Computed values

Crystal, Space group, Case, Functional, Remark, Result
KHgSb, P63/mmc, (11-24) surface, the study of adsorption in HSE06 (starting from r2SCAN's structures), at this coverage, HSE06 adsorption energy of H 0.80 eV
strontium ruthenium boride (SrRuB), P4/nmm, (001) surface plane, the study of adsorption in HSE06 (starting from r2SCAN's structures), -, HSE06 adsorption energy of H -0.343 eV
Ta2Cu intermetallic, I4/mcm, (211) surface plane, the study of adsorption in HSE06 (starting from r2SCAN's structures), -, HSE06 adsorption energy of H -1.037 eV
tungsten boride (W2B), Cmcm, (111) surface plane, the study of adsorption in HSE06 (starting from r2SCAN's structures), -, HSE06 adsorption energy of H -0.981 eV
CaIr2B2, Fddd, (111) surface, the study of adsorption in HSE06 (starting from r2SCAN's structures), -, HSE06 adsorption energy of H -1.22 eV; HSE06 adsorption energy of S -2.223 eV; HSE06 adsorption energy difference ΔE_H* − ΔE_S* 1.00 eV
niobium gallium carbide (Nb3GaC), Cmcm, (130) surface plane, the study of adsorption in HSE06 (starting from r2SCAN's structures), -, HSE06 adsorption energy of H -1.48 eV; HSE06 adsorption energy of Cl -2.62 eV; HSE06 adsorption energy difference ΔE_H* − ΔE_Cl* 1.14 eV
Ti3IrN, Cmcm, (130) surface, the study of adsorption in HSE06 (starting from r2SCAN's structures), -, HSE06 adsorption energy of H -1.125 eV
scandium hafnium nitride (Sc3Hf5N8), R-3m, (01-12) surface plane, the study of adsorption in HSE06 (starting from r2SCAN's structures), on one of two sides that nearly tie, HSE06 adsorption energy of H -0.596 eV
Hf2ZrGe2, Cmmm, (311) surface, the study of adsorption in HSE06 (starting from r2SCAN's structures), -, HSE06 adsorption energy of H -1.36 eV; HSE06 adsorption energy of OH -2.476 eV; HSE06 adsorption energy of H relative to that of OH 1.11 eV
pyroxene CaZnGe2O6, -, "(110) surface plane, slab: large", the study of adsorption in HSE06 (starting from r2SCAN's structures), -, HSE06 adsorption energy of H 0.695 eV
barium ruthenium boride (BaRuB), P4/nmm, (001) surface plane, the study of adsorption in HSE06 (starting from r2SCAN's structures), -, HSE06 adsorption energy of H -0.704 eV
cesium hafnium fluoride (Cs2HfF6), P-3m1, (0001) surface plane, the study of adsorption in HSE06 (starting from r2SCAN+rVV10's structures), -, HSE06 adsorption energy of H 2.28 eV